formula	symmetry	case	functional	remark	result
Ag3SbTe3	R-3	-	r2SCAN+rVV10	-	net magnetic moment μ 0.00 μ_B/atom
orthorhombic Ge2ON2	Cmc21	-	r2SCAN+rVV10	-	net magnetic moment μ 0.00 μ_B/atom
cubic ZrNi4Cu3O12	Im-3	-	DFT-r2SCAN	-	formation energy from the elements -1.29 eV per atom
orthorhombic Sn2SiS6	Ibam	-	DFT-HSE06	-	theoretical smallest direct band-gap energy Eg,dir 2.91 eV; bandgap calculated with spin–orbit coupling (SOC) 2.70 eV
hexagonal Pb3CuLa5	P63/mcm	-	DFT-r2SCAN	-	shear elastic modulus 24 GPa; Young's modulus (Y) 61 GPa
orthorhombic RuSm3	Pnma	-	DFT-r2SCAN	-	mean atomic volume 28.1 Å³/atom
tetragonal Mo4Ti3Cu24AgSe32	I-42m	-	DFT-r2SCAN	the magnetic order is undecided	net magnetic moment μ 0.00 μ_B/atom
α-VNaO3	-	(20-1) slab	r2SCAN+rVV10	-	surface energy 0.59 J/m2
rhombohedral CrInSr3O6	R-3c	-	DFT-r2SCAN	-	mean atomic volume 13.8 Å³/atom
trigonal V2TbK2RbO8	P-3m1	-	DFT-r2SCAN	-	shear elastic modulus 30 GPa; Young's modulus (Y) 74 GPa
orthorhombic SnHfO3	Pbam	-	DFT-HSE06	-	theoretical electronic band gap 3.34 eV
tetragonal ZnMg3Te4	I-42m	-	the study of doping limits (r2SCAN+rVV10, against HSE06's band edges)	-	n-type doping limit below the conduction band minimum 0.43 eV
tetragonal Sn3AuBa	I4mm	neutral Va_Au defect	DFT-r2SCAN	-	net moment change per monovacancy (ΔM_vac) 0.00 μ_B
tetragonal Nb5Sb4	I4/m	-	r2SCAN+rVV10	-	elongation of the equilibrium crystal habit 1.75; degree of flatness of the equilibrium particle shape 1; largest {hkl} Wulff area fraction 63 %; mean specific surface energy of the Wulff polyhedron 1.214 J/m2; formation energy ΔEf for a 5 nm crystallite -0.157 eV per atom; equilibrium morphology sphericity 0.86
orthorhombic CoLu3C4	Immm	(112) slab	DFT-r2SCAN	-	surface energy 1.49 J/m2
chalcopyrite CdGeAs2	-	(116) slab	r2SCAN+rVV10	-	surface energy 0.75 J/m2